Task: estimate the LAK with a full core hole on r²SCAN geometries result for an O atom (neighbours Ga at 1.89 Å (which has 4 O), Ga at 1.92 Å (4 O), In at 2.20 Å (5 O), Zn at 2.20 Å (5 O); 2.54 Å from the defect) at an O vacancy (charge +2; the missing O was bonded to 3 In and 1 Ga; nearest metals Ga at 2.2 Å, In at 2.2 Å, In at 2.3 Å, In at 2.6 Å and Ga at 3.4 Å) in amorphous InGaZnO4 (remark: such values missed their lab check; a learned potential made the glass).
Answer: defect-induced shift of the same atom's O K-edge onset -0.03 eV and ΔE_centroid (O K-edge XAS, relative to the same atom without the defect) -0.16 eV